crystal & symmetry & case & method & remark & result \\
\hline
clean GaN(0001)-2×2 with Ga adatoms & - & neutral B atom on Ga's site, 1.05 nm² cell & r²SCAN+rVV10 & this method missed its lab check & segregation energy from the fifth atomic layer to an adatom's place (negative if favourable) 0.94 eV; segregation energy from the fifth atomic layer to the top atomic layer (a site that bears an adatom) (negative if favourable) -0.42 eV; segregation energy from the fifth atomic layer to the top atomic layer (a threefold site) (negative if favourable) -0.80 eV; ΔE$_{seg}$ from the 5th to the 3rd atomic layer (negative favours segregation) -0.19 eV \\
gas-phase reaction SiCl(CH3)3 + Si(OSiH3)3 → Si(CH3)3 + SiCl(OSiH3)3 & - & second reactant: a molecular model of an E′ centre, which is a threefold Si with an unpaired electron; surface modeled: silica & CCSD(T)//ωB97X-D3(BJ) & not checked against measurements & enthalpy change of the reaction at 298 K -7.8 kJ/mol \\
HCl(a) → Cl(a) + H(a) dissociation step on the Co/Si-terminated CoSi(100) facet & - & - & optB88-vdW//rev-vdW-DF2 & the same calculation in rev-vdW-DF2 missed its lab check & E$_{TS}$ − E$_{IS}$, with the adsorbed reactant as initial state 0.13 eV; apparent activation energy relative to the gas-phase reactant -0.34 eV \\
Mo-site Mn paired with a neighbouring Se vacancy in free-standing ML 2H-MoSe$_2$ & - & - & HSE06 hybrid DFT & a hybrid suits the metal reservoir poorly; a lower bound, as the guest's own compounds aren't counted; not checked against measurements & Mo-rich formation energy for charge state q = 0, with manganese supplied from α-Mn 2.76 eV; Se-rich formation energy for charge state q = 0, with manganese supplied from α-Mn 1.60 eV \\
amorphous HfO$_2$ surface bearing 6.7 OH groups per nm² & - & reaction O-H* + Hf(OtBu)4 → O-Hf(OtBu)3* + tBuOH (Hf(OtBu)4 = tetrakis(tert-butoxo)hafnium), 2.39 nm² cell, gas at 10 Pa & transition-state theory on r²SCAN+rVV10 & this method missed its lab check on sticking probabilities; includes a surface proton's move; one patch of a glass that a learned potential made & log10 of the net turnover frequency in s⁻¹ at 150 °C, neglecting competing reactions 4.1; log10 of the net turnover frequency in s⁻¹ at 250 °C, neglecting competing reactions 4.0; log10 of the net turnover frequency in s⁻¹ at 350 °C, neglecting competing reactions 4.0; log10 of the net turnover frequency in s⁻¹ at 450 °C, neglecting competing reactions 4.0 \\
amorphous In-Zn-O with In:Zn = 1:1 & - & Zn atom (bonded to 4 O at 1.94 to 2.09 Å) (the lower in coupling of 2 such), defect-free, quenched sample 1 & HSE06 on r²SCAN geometries & such values missed their lab check; a learned potential made the glass & ⁶⁷Zn C_Q 16.4 MHz \\
near-interface O vacancy with both H and F added, for a-Al$_2$O$_3$ on a-InGaZnO$_4$ & - & 2.4 Å into the amorphous InGaZnO4 from interface 1 & HISS & one site in one model; shallow levels aren't counted & thermodynamically stable charge state for all Fermi levels in the gap of amorphous InGaZnO$_4$ 2 e \\
clean (110) surface of tungsten & - & reaction Hf(MeCp)2Me(OMe) → C14H19HfO* + H* (by C-H scission; Hf(MeCp)2Me(OMe) = methoxo(methyl)bis(methylcyclopentadienyl)hafnium), 1.13 nm² cell & rev-vdW-DF2//r²SCAN+rVV10 & r2SCAN+rVV10 missed its lab check on barriers; crowded by its periodic images & transition-state energy relative to the separated reactants -2.39 eV \\
Al$_2$SiO$_5$ in non-crystalline form & - & one Ar atom, at one cell's lowest site, centred 2.56 Å from the nearest atom of the undisturbed glass, closest contact Ar to O 2.73 Å & PBE0-D3(BJ) on r²SCAN+rVV10 geometries & not checked against measurements; a learned potential made the glass & E$_{sol}$ (vs. free gas, < 0 if bound) 0.20 eV \\
bare monoclinic-phase ZrO$_2$ ($\bar{1}$11) substrate & - & Cl atom (in Cl4Si2; bonded to Si; Cl-Si 2.05 Å) of reacted Si2Cl6 (split into Cl4Si2 (on O and Zr) and 2 × Cl (on Zr)), coverage 0.75 per nm² & r²SCAN ΔSCF on r²SCAN+rVV10 geometries & not checked against measurements; other products may be lower & Cl 2p3/2 BE shift (reference: Cl attached to Si in Si$_2$Cl$_6$ vapor) -0.76 eV; initial-state part of BE(Cl 2p3/2) − BE(2p3/2 of Si-bonded Cl in Si$_2$Cl$_6$ gas) 0.35 eV; final-state contribution to the Cl 2p3/2 core-level shift relative to Cl bonded to Si in gas-phase Si$_2$Cl$_6$ -1.11 eV \\
H interstitial in amorphous InGaZnO$_4$ (cooling rate 3 K/ps) & - & charge +1, as a hydroxyl whose O is bonded to Zn at 2.01 Å, Zn at 2.03 Å, In at 2.19 Å, with the next O 1.68 Å from H & r2SCAN meta-GGA & a learned potential made the glass; this method's wavenumbers just missed their lab check & harmonic O–H stretch wavenumber 2955 cm⁻¹; R_O-H 1.004 Å; net atomic charge of H from Bader analysis 0.62 e \\
trigonal tellurium & - & zinc interstitial defect & DD-RSH-CAM & - & nearest-neighbor Zn-Te distance (charge state +2) 2.63 Å; nearest-neighbor Zn-Te distance (charge state 0) 2.57 Å \\
the reaction N2O* → NO* + N* on Ru(0001) precovered with 1.3 PhEt per nm² & - & 1.59 nm² cell, PhEt: ethylbenzene & harmonic transition-state theory on RPBE//rev-vdW-DF2 & - & log10(k$_f$/s⁻¹) at 200 °C 9.9; log10(k$_f$/s⁻¹) at 300 °C 10.4; log10(k$_f$/s⁻¹) at 400 °C 10.8; log10 of the reverse reaction rate per site in s⁻¹ at unit coverages and 300 °C -6.2; log10 γ (reaction probability per gas-phase collision with the surface, no blocking by the layer, 300 °C) -3.1 \\
β-silicon nitride & - & tantalum substitutional on silicon, in its lowest form at each charge & HSE06 hybrid DFT & not checked against measurements & V$_{rel}$ (q = 0) 10.4 Å^3 \\
Ir(acac)(CO)$_2$/O$_2$/H$_2$ thermal ALD process for Ir on Ir(211) & - & doses: 10 Pa for 2 s then 100 Pa for 10 s then 100 Pa for 10 s, with 5 s purges, acac: acetylacetonate & a mean-field microkinetic model on r²SCAN+rVV10//rev-vdW-DF2 (worse than guessing on published processes) & this model missed its lab check; every site acts as a step edge in the model; the precursor already loosens a ligand as it lands; the model has no sink for the precursor's carbon, so any that stays limits growth; no growth of Ir, with solid C favoured; that may be false, as this functional puts deposition too far uphill; not yet steady & net per-cycle Ir growth at 100 °C 0.038 atoms/nm² \\
TiN(111), with a full layer of O in the places of the next N, and H on one O in three & - & surface O atom (bonded to 3 Ti, and to Mo of the adsorbate; 0.1 Å above the adsorbate-free surface's top heavy atom) beside reacted Mo(NMe2)4 (turned into C8H27MoN4 (with H3 from the slab, on O)), coverage 1.08 per nm² & r²SCAN ΔSCF on r²SCAN+rVV10 geometries & its lab check passed, but had no case like this; an idealized termination; other products may be lower & Fermi-referenced O 1s XPS binding energy calibrated to a single measured peak 530.68 eV \\
the gas-phase dissociation TeEtCl → TeCl + C2H5 & - & - & CCSD(T)//ωB97X-D3(BJ) & not checked against measurements & bond dissociation energy (BDE) at 0 K 2.19 eV \\
rutile TiO2 & - & (110) film strained 25% of the way to the lattice of SnO2, space group Ima2, the ideal rutile cell's axes a ≤ b & DFT-LDA & not checked against measurements; functionals disagree on whether it's polar; its symmetry isn't settled; undoped rutile TiO2 comes out much too soft & average polar displacement of Ti along a 0.000 Å; average Ti polar off-centering along b 0.000 Å; average Ti polar off-centering along c 0.038 Å \\
zinc-blende GaAs & F-43m & O on As's site & r²SCAN with HSE06 band edges & a charge may not be stable; this method missed its lab check on levels & zero-phonon line for hole capture in charge state 0 0.87 eV; relaxation energy for hole capture in charge state 0 0.37 eV; avg. phonon energy (h⁺ capture at q = 0) 16 meV; lower limit of the Huang-Rhys parameter for hole capture at q = 0 23.4; classical barrier ΔE$_b$ for non-radiative hole capture in the 0 charge state 0.17 eV; PL FWHM (300 K, hole capture, initial charge 0) 0.33 eV \\
In-Ga-Zn oxide (amorphous, 3:1:2 metal atomic ratio) & - & H on metal at an O vacancy holding two H (charge 0) & LAK on r²SCAN geometries & such values missed their lab check, which had only other elements; a learned potential made the glass; some sites include a lasting rearrangement of the glass & site-averaged ²H NMR quadrupolar coupling magnitude C_Q (10 sites) 0.061 MHz; unsigned quadrupolar coupling C_Q of the ²H nucleus, lowest value among 10 sites 0.038 MHz; magnitude of the ²H NQCC C_Q, highest of 10 sites 0.091 MHz; 1σ spread in the magnitude of C_Q(²H) across 10 sites 0.015 MHz \\
gaseous NiI(NH2) & - & name: amidoiodonickel & CCSD(T)//ωB97X-D3(BJ) & not checked against measurements; probably a little low, as the bonds to iodine come out too short & EA (vertical) 2.36 eV; anion vertical electron detachment energy (VEDE) 2.43 eV \\
fourth transition state in the aqueous cleavage of the Si-N bond of Si(NHSiH3)(OSiH3)(OH)-NHSiH3 (a cluster model of silicon oxynitride) by acid hydrolysis with H3O⁺ & - & 3 further explicit waters, etchant at 1 mol/L, associative path; at this point: Si-N breaks & B3LYP-D4/C-PCM & - & r(Si–N_leaving) 2.622 Å; magnitude of the imaginary frequency ν‡ 92 cm⁻¹ \\
ScCoB$_4$ & Pbam & r2SCAN structure, axes c < a < b & LAK + Boltzmann transport with a constant mean free path & not checked against measurements & transverse orbital magnetoresistance ratio averaged over three axes for field times mean free path of 100 T nm 1.2 %; transverse orbital magnetoresistance ratio averaged over three axes for field times mean free path of 1000 T nm 40 %; longitudinal Lorentz-force magnetoresistance Δρ/ρ$_0$ (three-axis mean, B × mean free path = 100 T nm) 0.54 %; longitudinal Lorentz-force magnetoresistance Δρ/ρ$_0$ (three-axis mean, B × mean free path = 1000 T nm) 16 % \\
AlN in non-crystalline form & - & one Ne atom, at one cell's lowest site, centred 1.57 Å from the nearest atom of the undisturbed glass, closest contact Ne to Al 2.26 Å, at rest & r²SCAN+rVV10 & a learned potential made the glass; bonds of the glass change; counted from a lower form of the glass & maximum guest harmonic frequency in the frozen-host approximation 320 cm⁻¹; 2nd highest harmonic frequency from the guest-only partial Hessian 230 cm⁻¹; 3rd highest harmonic frequency of the guest (host atoms fixed) 140 cm⁻¹ \\
gaseous Bi(vinyl) & - & name: vinylbismuth & CCSD(T)//ωB97X-D3(BJ) & not checked against measurements & IP_vert 7.48 eV; AIE 7.49 eV; EA (vertical) 1.08 eV; AEA 1.16 eV; anion vertical electron detachment energy (VEDE) 1.13 eV \\
HfO$_2$, antipolar o-phase (Pbca), Sn on 3.12% of cation sites, 3.12% of O sites vacant and uncompensated & - & stress-free, one quasi-random Hf31SnO62 cell & HSE06 on r²SCAN+rVV10 geometries & not checked against measurements & calculated E$_g$ (counting any defect levels) 2.5 eV \\
Si(100)-(2×1):F with F–Si–Si–F dimers & - & C atom (in C5H13AlO; bonded to H, O and 2 C) of reacted AlMe2(OiPr) (turned into C5H13AlFO (with F from the slab, on Si)), coverage 0.85 per nm² & r²SCAN ΔSCF on r²SCAN+rVV10 geometries & not checked against measurements; other products may be lower; less sure, as electrons probably drifted into a level that the hole pulls down & C 1s BE shift from gas-phase DMAI (reference atom: C bonded to H, O and 2 C) 0.94 eV; final-state (screening) part of the C 1s shift (relative to C bonded to H, O and 2 C in gaseous AlMe2(OiPr)) -1.45 eV \\
interstitial N at the asymmetric 52.2° grain boundary (3 -4 0)/(2 -11 10) (Σ75) in bcc Mo & - & site ranked 2 of 147 from the most stable by a learned potential, 0.67 solute atoms per nm² & r2SCAN meta-GGA & - & closest N-Mo approach 2.08 Å; nitrogen solute charge by Bader partitioning -1.55 e; Voronoi cell volume of the N solute 9.9 Å^3 \\
bare Cu(111) & - & reaction Hf(NMe2)4 → Hf(NMe2)3* + NMe2* (Hf(NMe2)4 = tetrakis(dimethylamido)hafnium) at a full inhibitor layer of pivalic acid (bound by tBuCOOH → C5H9O2* + ½ H2; 3.4 per nm²), 1.48 nm² cell, gas at 10 Pa & transition-state theory on rev-vdW-DF2//r²SCAN+rVV10 & not checked against measurements; a higher saddle may lie on the way; an unconfirmed saddle; the inhibitors move aside, over an unknown barrier; with estimated vibrations & log10 of the surface reaction rate constant relative to the adsorbed state, k in s⁻¹, T = 250 °C -17.5 \\
aluminum (111) surface, bare before adsorption, with 1.2 × 10¹⁴ I atoms/cm² adsorbed & - & removal of one surface atom as AlI(g), 0.83 nm² cell & r²SCAN+rVV10 & not checked against measurements; an upper bound & E$_{removal}$ (easiest site found, any ligands from the surface) 2.93 eV \\
4H-silicon carbide & P6$_3$mc & complex formed by an oxygen substitutional on carbon and an oxygen substitutional on carbon, 4H polytype, charge 0, on the C site with 4 Si at 1.88 to 1.90 Å, atom: O with 3 Si at 1.78 to 1.88 Å, part of the defect & r²SCAN ΔSCF & such values missed their lab check & ΔE$_B$(O 1s) relative to O_C (q = +2) -1.27 eV; initial-state contribution to the O 1s core-level shift relative to substitutional O on the C site in charge state +2 -1.88 eV; final-state contribution to the O 1s core-level shift relative to O on the C site in charge state +2 0.61 eV \\
an extra Sb atom in amorphous Si2N2O & - & mean over cells' lowest sites & r²SCAN+rVV10 on r²SCAN geometries & not checked against measurements; a learned potential made the glass; the guest binds to a flaw of the glass in some cells; inside a band & ε(+3/+2) − E$_v$ -0.07 eV \\